Computed values

## cubic Ta (space group Im-3m), In on Ta's site at the 1/2⟨111⟩ edge dislocation, b = 1/2⟨111⟩, line direction ⟨112⟩, slip plane (110), defect spacing of 8.0 Å along the line
PBEsol results
distance from In to its nearest atom (at the core): 2.88 Å
Löwdin charge of In (at the core): -0.76 e
distance of its best site from the core's centre: 1.9 Å
excess Voronoi volume of its best site in the clean core: 11.5 %